Computed values

At the GW (G0W0@r2SCAN) level, monoclinic ordered InSe0.75S0.25 (No. 6) shows a calculated minimum direct energy gap of 1.524 eV.

At the rev-vdW-DF2 level, the (010) surface of SrCaZnP2 (Cmc21) (8.0 Å film) shows an electron affinity (EA) of 2.36 eV.

At the r2SCAN meta-GGA level, the rhombohedral CuFeSb (11-20) surface (No. 160) (6.1 Å film) (remark: doubtful: the cells may differ in a second way, such as a distortion that only some of them made, so their differences needn't come from the stated change) shows a work function φ of 4.69 eV.

At the r2SCAN meta-GGA level, orthorhombic YAlC (No. 63) shows a cell length a of 3.405 Å, a length of lattice vector b of 11.44 Å, a lattice constant c of 5.048 Å, a density of 4.322 g cm⁻³, an average nearest-neighbor distance of 2.193 Å and a closest atom–atom distance of 2.060 Å.